SrMgCu2Ga2 (space group P-3m1), on the lattice of SrMgAu2Ga2 by r²SCAN → electrical resistivity at 300 K 17.3 μΩ cm
ZrGa2Al (space group I-4m2, tetragonal) by GGA-PBEsol → electrical resistivity at 300 K 12.5 μΩ cm
W5Mo3 (space group Im-3m, cubic), in the unit cell of Ta5Mo3 by GGA-PBEsol → electrical resistivity at 300 K 7.5 μΩ cm
ZrTiC (space group C2/m, monoclinic) by r²SCAN → electrical resistivity at 300 K 36.9 μΩ cm
ScRh2Pt (space group P4/mmm, tetragonal) by r²SCAN → electrical resistivity at 300 K 11.4 μΩ cm
SrLaAg2As2 (space group P-3m1, trigonal) by GGA-PBEsol → electrical resistivity at 300 K 61.2 μΩ cm
Co2TiSi2 (space group I4/mmm) by r²SCAN → electrical resistivity at 300 K 16.4 μΩ cm
LaCu2Al (space group P63/mmc) by GGA-PBEsol → electrical resistivity at 300 K 53.1 μΩ cm